In-Ga-Zn oxide (amorphous, 3:2:1 metal atomic ratio), O atom (bonded to 1 In and 2 Ga; 3.55 Å from the defect) at interstitial H (charge +1; as a hydroxyl; nearest metals Ga at 2.3 Å, Zn at 2.5 Å, Ga at 2.7 Å, In at 2.7 Å and Ga at 3.0 Å) by r²SCAN (remark: such values missed their lab check; a learned potential made the glass) -> nuclear quadrupole coupling constant C_Q of ¹⁷O 5.39 MHz, quadrupolar asymmetry parameter ηQ 0.80
amorphous oxide of In and Zn in the atomic ratio 1:5, O atom (bonded to 2 In and 2 Zn; 3.59 Å from the defect) at interstitial H (charge -1; as a hydroxyl; nearest metals Zn at 2.5 Å, Zn at 2.5 Å, Zn at 2.6 Å, Zn at 2.7 Å and In at 2.9 Å) by LAK on r2SCAN geometries (remark: such values missed their lab check; a learned potential made the glass; it may ionize in a larger cell; metals trap two of the electrons, and in HSE06 such forms are almost never as stable as charge +1; includes a lasting rearrangement of the glass) -> nuclear quadrupole coupling constant C_Q of ¹⁷O 2.60 MHz
amorphous In-Ga-Zn oxide (In:Ga:Zn = 1:2:1), O atom (bonded to 3 In at 2.04 to 2.07 Å), defect-free, quenched sample 8 by r²SCAN (remark: such values missed their lab check; a learned potential made the glass) -> nuclear quadrupole coupling constant C_Q of ¹⁷O 3.78 MHz, quadrupolar asymmetry parameter ηQ 0.14
In-Ga-Zn oxide (amorphous, 1:3:6 metal atomic ratio), O atom (bonded to 1 Ga and 3 Zn; 2.83 Å from the defect) at an O vacancy (charge +2; the missing O was bonded to 1 Ga and 2 Zn; nearest metals Zn at 2.3 Å, Zn at 2.4 Å, Ga at 2.5 Å, Zn at 2.9 Å and Ga at 3.0 Å) by HSE06 on r2SCAN geometries (remark: such values missed their lab check; a learned potential made the glass) -> nuclear quadrupole coupling constant C_Q of ¹⁷O -2.70 MHz
amorphous In-Ga oxide (In:Ga = 1:2), O atom (bonded to 1 In and 2 Ga at 1.83 to 2.12 Å) (the lower in coupling of 2 such), defect-free, quenched sample 8 by HSE06 on r2SCAN geometries (remark: such values missed their lab check; a learned potential made the glass) -> nuclear quadrupole coupling constant C_Q of ¹⁷O 5.91 MHz
amorphous Ga-Zn oxide (Ga:Zn = 1:5), O atom (bonded to 4 Zn; 2.80 Å from the defect) at interstitial H (charge +1; as a hydroxyl; nearest metals Zn at 2.4 Å, Zn at 2.4 Å, Zn at 2.5 Å, Zn at 2.6 Å and Zn at 2.8 Å) by HSE06 on r2SCAN geometries (remark: such values missed their lab check; a learned potential made the glass; includes a lasting rearrangement of the glass) -> nuclear quadrupole coupling constant C_Q of ¹⁷O 2.21 MHz
amorphous oxide of In and Ga in the atomic ratio 1:5, O atom (bonded to 1 In and 2 Ga; 2.94 Å from the defect) at an O vacancy holding one H (charge +1; as H on metal; the missing O was bonded to 1 In and 2 Ga; nearest metals Ga at 1.6 Å, Ga at 2.0 Å, In at 2.5 Å, Ga at 3.3 Å and Ga at 3.6 Å) by LAK on r2SCAN geometries (remark: such values missed their lab check; a learned potential made the glass) -> nuclear quadrupole coupling constant C_Q of ¹⁷O 5.00 MHz
In-Ga-Zn oxide (amorphous, 10:1:1 metal atomic ratio), O atom (bonded to 4 In; 3.11 Å from the defect) at interstitial H (charge -1; as H on metal; nearest metals In at 1.8 Å, Zn at 2.2 Å, In at 2.8 Å, In at 3.2 Å and In at 3.2 Å) by HSE06 on r2SCAN geometries (remark: such values missed their lab check; a learned potential made the glass; usually not the lowest form at this charge; includes a lasting rearrangement of the glass) -> nuclear quadrupole coupling constant C_Q of ¹⁷O 1.55 MHz